Relaxed structures from a DFT study of interstitial Cu at the Sb core of the 30° Shockley partial in GaSb (F-43m)

They can include metastable forms and reference structures, such as a clean host or a free molecule. Learned potentials proposed many of the starting structures, and made any amorphous part.

The defect in the dipole's cell (CuGa288Sb288, charge +1), relaxed in r2SCAN:
577
Lattice="23.1983 -21.2788 1.0439 21.9976 21.2788 -0.9209 0 0 17.3492" pbc="T T T"
Sb 13.53 10.198 -0.391
Ga 31.077 11.062 -0.313
Sb 18.617 6.64 -0.198
Sb 26.134 6.621 -0.164
Ga 21.129 7.515 -0.162
Ga 28.628 7.5 -0.222
Sb 21.093 10.169 -0.176
Sb 28.595 10.152 -0.226
Ga 23.601 11.047 -0.171
Ga 16.06 11.064 -0.249
Sb 16.076 13.725 -0.22
Ga 26.095 14.585 -0.165
Sb 23.714 3.083 -0.078
Ga 18.693 3.988 -0.124
Ga 26.207 3.969 -0.106
Sb 23.595 13.702 -0.133
Ga 18.6 14.6 -0.144
Sb 26.118 17.241 -0.085
Sb 18.66 17.256 -0.055
Ga 21.182 18.154 -0.027
Ga 16.471 0.45 0.066
Ga 23.832 0.431 0.052
Sb 14.025 -0.482 0.151
Ga 14.038 -3.15 0.31
Ga 29.065 -3.096 0.263
Sb 31.692 -7.503 0.435
Sb 34.228 -3.877 0.433
Ga 11.61 -6.833 0.501
Ga 34.21 -6.562 0.535
Sb 11.628 -4.218 0.507
Sb 9.079 -7.585 0.64
Ga 6.606 -3.138 0.771
Ga 36.775 -3.036 0.929
Sb 6.642 -0.456 0.93
Ga 4.205 0.477 1.044
Sb 44.594 -0.458 1.181
Ga 42.119 0.447 1.246
Sb 4.557 3.119 1.305
Sb 36.934 -0.391 1.406
Ga 7.109 3.989 1.367
Sb 7.161 6.652 1.468
Ga 37.317 4.055 1.622
Cu 10.893 5.205 1.692
Sb 37.353 6.693 1.658
Ga 9.684 7.535 1.674
Sb 12.414 3.003 1.823
Sb 34.832 3.219 1.826
Ga 32.362 7.561 1.798
Sb 32.342 10.2 1.827
Ga 12.28 11.107 1.757
Sb 14.829 6.639 1.866
Sb 29.889 6.632 1.937
Sb 17.321 10.182 1.935
Sb 10.338 -0.693 1.999
Ga 14.91 3.984 1.956
Ga 29.95 3.977 2.005
Sb 22.381 6.625 2.016
Ga 17.352 7.526 1.958
Ga 24.883 7.503 2.006
Sb 24.847 10.156 1.995
Ga 27.345 11.033 1.951
Ga 19.839 11.057 1.99
Sb 19.845 13.714 2.029
Sb 27.332 13.684 1.985
Ga 22.356 14.596 2.047
Sb 32.52 -0.437 2.132
Sb 19.953 3.092 2.069
Sb 27.466 3.086 2.066
Ga 22.455 3.972 2.079
Sb 22.402 17.253 2.135
Ga 24.908 18.148 2.112
Sb 25.133 -0.455 2.211
Ga 20.104 0.443 2.245
Ga 27.625 0.433 2.168
Ga 22.761 -17.265 2.348
Sb 17.616 -0.451 2.293
Ga 12.717 0.35 2.282
Sb 20.26 -18.166 2.381
Sb 22.823 -14.61 2.429
Ga 25.329 -13.721 2.44
Ga 22.827 -6.64 2.44
Sb 22.77 -3.986 2.371
Ga 17.757 -3.106 2.398
Ga 25.272 -3.106 2.374
Ga 17.846 -13.707 2.494
Sb 17.851 -11.058 2.521
Sb 25.361 -11.065 2.471
Ga 20.348 -10.175 2.473
Ga 27.874 -10.181 2.517
Sb 20.327 -7.522 2.457
Sb 27.873 -7.524 2.491
Ga 15.314 -6.665 2.538
Sb 15.275 -4.009 2.487
Sb 30.353 -3.978 2.476
Ga 32.862 -3.054 2.529
Ga 30.388 -6.637 2.574
Ga 10.334 -3.283 2.616
Sb 32.957 -11.077 2.69
Ga 12.85 -10.224 2.661
Sb 12.835 -7.581 2.694
Sb 35.481 -7.495 2.74
Ga 34.81 0.706 2.66
Ga 7.825 -6.722 2.827
Sb 7.837 -4.079 2.886
Ga 38.016 -6.649 2.983
Ga 8.094 0.449 2.991
Sb 38.067 -3.989 3.07
Ga 40.616 -3.125 3.167
Sb 3.046 -0.461 3.218
Ga 0.573 0.455 3.285
Sb 40.889 -0.471 3.4
Ga 38.422 0.394 3.502
Sb 8.441 3.068 3.521
Sb 38.538 3.085 3.733
Ga 36.111 7.558 3.846
Ga 11.025 3.828 3.975
Ga 33.627 4.17 3.986
Sb 11.029 6.587 3.951
Sb 33.59 6.776 3.98
Ga 13.561 7.518 4.013
Sb 13.532 10.191 3.957
Ga 31.096 11.05 4.021
Sb 18.61 6.632 4.145
Ga 28.639 7.514 4.112
Sb 28.601 10.165 4.109
Ga 16.057 11.07 4.094
Sb 16.065 13.734 4.124
Sb 16.171 3.088 4.17
Sb 31.211 3.089 4.158
Ga 18.685 3.977 4.219
Ga 26.21 3.968 4.23
Sb 26.145 6.623 4.171
Ga 21.123 7.511 4.177
Sb 21.094 10.167 4.161
Ga 23.602 11.049 4.167
Sb 23.607 13.706 4.203
Ga 18.591 14.601 4.201
Ga 26.111 14.592 4.172
Sb 26.157 17.252 4.248
Ga 31.278 0.408 4.311
Sb 23.719 3.086 4.258
Sb 18.641 17.257 4.296
Ga 21.16 18.153 4.318
Sb 21.397 -0.45 4.399
Sb 28.808 -0.457 4.392
Ga 16.305 0.443 4.432
Ga 23.884 0.436 4.374
Sb 23.994 -18.161 4.51
Ga 26.513 -17.26 4.526
Ga 21.511 -3.102 4.53
Ga 19.019 -17.271 4.57
Sb 19.079 -14.613 4.644
Sb 26.583 -14.604 4.609
Ga 21.576 -13.722 4.607
Sb 21.594 -11.065 4.639
Ga 24.099 -10.18 4.637
Sb 24.085 -7.526 4.618
Ga 19.075 -6.644 4.628
Ga 26.594 -6.648 4.645
Sb 19.02 -3.991 4.564
Sb 26.543 -3.995 4.566
Ga 29.049 -3.1 4.608
Sb 13.803 -0.484 4.568
Ga 29.1 -13.714 4.672
Sb 29.149 -11.055 4.699
Ga 16.603 -10.181 4.701
Sb 16.583 -7.533 4.692
Ga 14.012 -3.138 4.652
Sb 14.119 -11.087 4.796
Ga 31.673 -10.175 4.828
Sb 31.697 -7.499 4.766
Ga 11.548 -6.658 4.848
Sb 34.247 -3.879 4.767
Ga 34.219 -6.563 4.869
Sb 11.523 -3.986 4.864
Sb 9.073 -7.579 4.978
Ga 6.668 -3.148 5.102
Ga 36.818 -3.079 5.245
Sb 6.911 -0.478 5.212
Ga 34.899 0.7 5.174
Ga 4.41 0.449 5.335
Sb 44.508 -0.458 5.553
Ga 42.031 0.449 5.634
Sb 4.592 3.107 5.627
Sb 37.183 -0.462 5.689
Ga 7.134 3.974 5.69
Sb 7.155 6.638 5.797
Ga 37.344 4.06 5.917
Sb 37.362 6.697 5.992
Sb 34.875 3.198 6.075
Ga 9.657 7.513 6.063
Ga 12.262 11.105 6.095
Sb 12.352 3.023 6.226
Sb 14.819 6.627 6.217
Ga 32.355 7.572 6.183
Sb 32.341 10.208 6.186
Ga 14.878 3.962 6.302
Ga 29.941 3.981 6.304
Sb 29.883 6.636 6.276
Ga 17.341 7.516 6.299
Ga 24.885 7.502 6.339
Sb 17.319 10.174 6.271
Sb 24.846 10.154 6.331
Ga 27.344 11.029 6.29
Ga 19.837 11.051 6.327
Sb 27.327 13.68 6.329
Sb 32.748 -0.379 6.412
Sb 19.957 3.092 6.408
Sb 27.459 3.085 6.407
Ga 22.457 3.972 6.416
Sb 22.383 6.625 6.352
Sb 19.849 13.707 6.362
Ga 22.36 14.595 6.379
Ga 24.918 18.154 6.435
Ga 20.129 0.443 6.541
Sb 22.412 17.252 6.461
Sb 17.649 -0.455 6.565
Sb 25.097 -0.458 6.578
Ga 27.576 0.433 6.551
Sb 20.245 -18.164 6.725
Ga 22.752 -17.263 6.69
Sb 22.766 -3.988 6.715
Ga 17.758 -3.109 6.722
Ga 25.267 -3.108 6.715
Sb 22.821 -14.607 6.768
Ga 17.852 -13.703 6.827
Ga 25.329 -13.713 6.779
Sb 25.364 -11.057 6.808
Ga 20.348 -10.173 6.814
Sb 20.324 -7.521 6.801
Sb 27.884 -7.514 6.828
Ga 22.824 -6.641 6.782
Sb 15.279 -4.014 6.809
Sb 30.376 -3.957 6.806
Ga 12.566 0.406 6.78
Sb 17.852 -11.055 6.862
Ga 27.879 -10.173 6.858
Ga 15.321 -6.668 6.864
Ga 30.403 -6.622 6.906
Ga 32.891 -3.014 6.851
Sb 32.945 -11.092 7.017
Ga 12.85 -10.227 6.963
Sb 12.839 -7.586 6.96
Sb 35.473 -7.497 7.081
Ga 10.306 -3.265 7.142
Ga 7.82 -6.729 7.171
Ga 38.005 -6.646 7.334
Sb 7.817 -4.088 7.259
Sb 38.046 -3.984 7.438
Ga 40.59 -3.114 7.518
Sb 3.103 -0.454 7.479
Ga 7.936 0.475 7.498
Ga 0.628 0.456 7.562
Sb 10.286 -0.672 7.757
Sb 40.766 -0.451 7.796
Ga 38.279 0.484 7.942
Sb 8.389 3.088 7.883
Sb 38.509 3.143 8.084
Sb 10.987 6.583 8.23
Ga 36.109 7.564 8.181
Ga 10.965 3.897 8.284
Ga 33.643 4.006 8.297
Sb 33.626 6.663 8.305
Ga 13.514 7.513 8.345
Sb 13.522 10.187 8.289
Sb 28.595 10.152 8.448
Ga 16.051 11.06 8.427
Ga 31.077 11.062 8.362
Sb 16.18 3.088 8.508
Sb 31.177 3.118 8.484
Sb 18.615 6.639 8.483
Sb 26.134 6.62 8.511
Ga 21.127 7.514 8.515
Ga 28.628 7.5 8.453
Sb 21.093 10.168 8.5
Ga 23.6 11.046 8.505
Sb 16.073 13.722 8.456
Sb 23.595 13.702 8.542
Ga 18.598 14.598 8.531
Ga 26.095 14.585 8.51
Ga 31.406 0.475 8.555
Sb 23.713 3.083 8.599
Ga 18.683 3.987 8.554
Ga 26.207 3.968 8.57
Sb 26.119 17.241 8.589
Sb 18.659 17.255 8.619
Ga 21.181 18.153 8.647
Sb 28.914 -0.448 8.689
Ga 16.466 0.449 8.739
Ga 23.831 0.43 8.728
Sb 24.008 -18.161 8.836
Ga 26.528 -17.263 8.847
Sb 14.024 -0.485 8.836
Sb 21.341 -0.451 8.75
Ga 19.015 -17.266 8.915
Sb 26.589 -14.607 8.94
Ga 21.573 -13.72 8.945
Sb 19.003 -3.987 8.905
Sb 26.554 -3.985 8.901
Ga 21.497 -3.102 8.869
Ga 29.065 -3.097 8.937
Sb 19.074 -14.609 8.984
Ga 29.109 -13.729 9.014
Sb 21.599 -11.064 8.976
Sb 29.153 -11.064 9.034
Ga 16.591 -10.185 9.04
Ga 24.103 -10.177 8.975
Sb 16.566 -7.533 9.034
Sb 24.093 -7.522 8.955
Ga 19.059 -6.642 8.968
Ga 26.603 -6.641 8.98
Ga 14.037 -3.149 8.986
Sb 14.095 -11.066 9.133
Sb 31.692 -7.5 9.105
Sb 34.228 -3.876 9.107
Ga 31.676 -10.177 9.16
Ga 11.61 -6.832 9.177
Ga 34.21 -6.56 9.209
Sb 11.628 -4.217 9.185
Sb 9.079 -7.585 9.315
Ga 6.607 -3.136 9.446
Ga 36.775 -3.035 9.603
Sb 6.646 -0.456 9.606
Ga 4.21 0.478 9.719
Sb 44.594 -0.459 9.854
Ga 42.119 0.447 9.92
Sb 4.561 3.12 9.976
Ga 7.112 3.99 10.043
Sb 36.935 -0.39 10.08
Sb 7.174 6.651 10.147
Ga 37.317 4.055 10.296
Sb 37.353 6.693 10.333
Ga 9.707 7.51 10.356
Ga 12.256 11.105 10.427
Sb 12.361 3.044 10.512
Sb 34.833 3.219 10.5
Sb 14.813 6.638 10.539
Ga 32.363 7.561 10.473
Sb 32.342 10.2 10.501
Ga 14.868 3.979 10.629
Sb 29.89 6.631 10.612
Ga 17.335 7.522 10.632
Sb 17.317 10.179 10.609
Ga 27.345 11.034 10.626
Sb 10.366 -0.678 10.682
Sb 19.948 3.092 10.746
Sb 27.467 3.085 10.741
Ga 29.951 3.976 10.68
Sb 22.382 6.624 10.691
Ga 24.883 7.503 10.681
Sb 24.847 10.156 10.669
Ga 19.834 11.055 10.665
Sb 19.843 13.712 10.703
Sb 27.333 13.685 10.659
Ga 22.354 14.595 10.722
Sb 32.52 -0.437 10.806
Ga 27.625 0.431 10.843
Ga 22.451 3.971 10.754
Sb 22.401 17.252 10.809
Ga 24.907 18.147 10.785
Sb 25.133 -0.456 10.886
Ga 12.732 0.434 10.943
Ga 20.1 0.443 10.92
Ga 22.761 -17.265 11.019
Sb 22.77 -3.986 11.046
Ga 25.272 -3.107 11.049
Sb 17.612 -0.449 10.969
Sb 20.26 -18.166 11.054
Sb 22.823 -14.61 11.101
Ga 25.329 -13.722 11.111
Sb 25.363 -11.065 11.145
Ga 20.348 -10.174 11.148
Sb 20.327 -7.522 11.132
Ga 22.828 -6.64 11.114
Sb 30.353 -3.979 11.15
Ga 17.754 -3.103 11.074
Ga 17.846 -13.707 11.169
Sb 17.851 -11.057 11.196
Ga 27.875 -10.181 11.189
Sb 27.874 -7.524 11.165
Ga 15.313 -6.662 11.214
Ga 30.389 -6.637 11.246
Sb 15.273 -4.006 11.163
Ga 32.863 -3.054 11.203
Ga 12.849 -10.224 11.336
Ga 10.335 -3.269 11.29
Ga 34.81 0.706 11.335
Sb 32.941 -11.091 11.357
Sb 12.835 -7.581 11.369
Sb 35.479 -7.497 11.413
Ga 7.826 -6.719 11.501
Sb 7.84 -4.076 11.56
Ga 38.013 -6.65 11.657
Sb 38.066 -3.99 11.744
Ga 8.108 0.446 11.663
Ga 40.615 -3.125 11.841
Sb 3.044 -0.463 11.89
Ga 0.572 0.454 11.958
Sb 40.889 -0.471 12.074
Ga 38.422 0.394 12.177
Sb 8.427 3.064 12.194
Sb 38.539 3.085 12.407
Ga 36.111 7.558 12.521
Ga 10.989 3.885 12.598
Sb 10.998 6.575 12.554
Sb 13.522 10.187 12.622
Ga 33.627 4.169 12.661
Sb 33.59 6.776 12.654
Ga 13.518 7.512 12.678
Ga 31.096 11.05 12.696
Sb 16.154 3.092 12.84
Sb 31.211 3.089 12.832
Sb 18.607 6.632 12.814
Sb 26.146 6.622 12.846
Ga 28.639 7.514 12.786
Sb 21.093 10.166 12.834
Sb 28.601 10.164 12.784
Ga 23.6 11.048 12.841
Ga 16.048 11.067 12.765
Sb 16.063 13.731 12.797
Ga 26.11 14.59 12.846
Sb 23.719 3.086 12.932
Ga 18.672 3.977 12.893
Ga 26.21 3.968 12.904
Ga 21.12 7.51 12.85
Sb 23.606 13.705 12.877
Ga 18.588 14.599 12.876
Sb 26.155 17.25 12.922
Ga 23.882 0.435 13.048
Ga 31.278 0.408 12.986
Sb 18.639 17.256 12.971
Ga 21.159 18.152 12.992
Sb 21.396 -0.45 13.073
Sb 28.808 -0.458 13.067
Ga 16.295 0.446 13.107
Sb 23.989 -18.162 13.181
Ga 19.02 -17.271 13.244
Ga 26.507 -17.261 13.192
Sb 19.019 -3.991 13.239
Sb 26.543 -3.995 13.241
Ga 21.51 -3.102 13.205
Sb 13.791 -0.473 13.226
Sb 19.079 -14.613 13.318
Sb 26.578 -14.605 13.281
Ga 21.576 -13.722 13.28
Ga 29.094 -13.716 13.333
Sb 21.595 -11.065 13.313
Ga 24.1 -10.181 13.31
Sb 24.086 -7.526 13.293
Ga 19.075 -6.643 13.302
Ga 26.595 -6.649 13.319
Ga 14.008 -3.126 13.326
Ga 29.05 -3.102 13.282
Sb 29.149 -11.055 13.372
Ga 16.603 -10.181 13.376
Sb 16.582 -7.532 13.367
Sb 31.696 -7.496 13.441
Sb 34.247 -3.878 13.442
Sb 14.119 -11.087 13.47
Ga 31.672 -10.17 13.49
Ga 11.547 -6.656 13.523
Ga 34.218 -6.562 13.541
Sb 11.523 -3.985 13.535
Sb 9.073 -7.579 13.652
Ga 6.665 -3.151 13.775
Ga 34.9 0.7 13.848
Ga 36.817 -3.079 13.919
Sb 6.907 -0.483 13.876
Ga 4.407 0.446 14.007
Sb 44.508 -0.459 14.227
Ga 42.03 0.449 14.308
Sb 4.574 3.104 14.298
Ga 7.109 3.972 14.34
Sb 37.183 -0.462 14.363
Sb 7.14 6.636 14.464
Ga 37.344 4.06 14.592
Ga 9.641 7.527 14.612
Sb 34.875 3.197 14.749
Sb 37.362 6.697 14.666
Ga 12.262 11.106 14.759
Sb 12.338 3.03 14.863
Sb 14.815 6.628 14.872
Ga 32.355 7.572 14.858
Sb 17.318 10.174 14.941
Sb 32.341 10.208 14.861
Ga 14.868 3.965 14.979
Ga 29.941 3.981 14.979
Sb 22.383 6.625 15.024
Sb 29.883 6.636 14.951
Ga 17.339 7.515 14.967
Ga 24.885 7.502 15.013
Sb 24.846 10.154 15.005
Ga 27.344 11.029 14.965
Ga 19.837 11.05 15
Sb 19.849 13.707 15.035
Sb 27.327 13.68 15.003
Sb 32.749 -0.379 15.087
Sb 19.957 3.092 15.076
Sb 27.46 3.085 15.081
Ga 22.457 3.972 15.088
Ga 22.359 14.594 15.053
Sb 22.411 17.252 15.135
Ga 24.917 18.153 15.109
Sb 17.646 -0.454 15.237
Ga 20.127 0.443 15.215
Ga 27.576 0.432 15.225
Sb 25.098 -0.459 15.252
Sb 20.245 -18.165 15.4
Ga 22.751 -17.263 15.364
Sb 22.82 -14.608 15.443
Sb 22.766 -3.988 15.389
Ga 17.758 -3.108 15.397
Ga 25.267 -3.109 15.39
Ga 12.564 0.419 15.447
Ga 17.852 -13.704 15.501
Ga 25.327 -13.713 15.451
Sb 17.853 -11.055 15.536
Sb 25.364 -11.057 15.483
Ga 20.349 -10.174 15.488
Ga 27.878 -10.173 15.528
Sb 20.324 -7.521 15.475
Sb 27.884 -7.514 15.502
Ga 15.32 -6.666 15.538
Ga 22.825 -6.641 15.456
Sb 15.277 -4.011 15.479
Sb 30.377 -3.958 15.483
Ga 32.891 -3.015 15.525
Ga 12.85 -10.227 15.637
Sb 12.839 -7.586 15.633
Ga 30.404 -6.623 15.583
Sb 32.94 -11.082 15.69
Sb 35.473 -7.496 15.755
Ga 7.82 -6.73 15.845
Ga 10.306 -3.266 15.812
Sb 7.816 -4.088 15.933
Ga 38.005 -6.646 16.008
Sb 38.045 -3.984 16.112
Ga 40.59 -3.114 16.193
Sb 3.101 -0.454 16.152
Ga 0.626 0.456 16.236
Ga 7.928 0.461 16.164
Sb 10.286 -0.67 16.424
Sb 40.766 -0.451 16.471
Sb 8.351 3.082 16.54
Ga 38.279 0.484 16.616
Sb 38.51 3.142 16.76
Sb 11.004 6.651 16.834
Ga 10.922 3.881 16.888
Ga 36.109 7.563 16.856
Ga 33.643 4.006 16.972
Sb 33.626 6.663 16.979
Ga 13.559 7.527 17.017
Ga 31.406 0.475 17.229
Sb 16.191 3.089 17.173
Sb 31.177 3.118 17.158
Sb 21.342 -0.451 17.423
Sb 28.914 -0.448 17.364
Sb 24.005 -18.161 17.513
Ga 26.523 -17.263 17.522
Ga 21.498 -3.103 17.544
Ga 19.016 -17.266 17.59
Sb 26.584 -14.607 17.615
Ga 21.574 -13.721 17.621
Ga 24.102 -10.178 17.649
Sb 24.093 -7.522 17.629
Ga 19.06 -6.643 17.642
Sb 19.004 -3.988 17.578
Sb 26.554 -3.985 17.576
Sb 19.074 -14.609 17.659
Ga 29.101 -13.724 17.678
Sb 21.599 -11.064 17.651
Sb 29.149 -11.062 17.709
Ga 16.592 -10.185 17.714
Sb 16.566 -7.533 17.707
Ga 26.603 -6.641 17.654
Sb 14.096 -11.066 17.808
Ga 31.672 -10.181 17.835
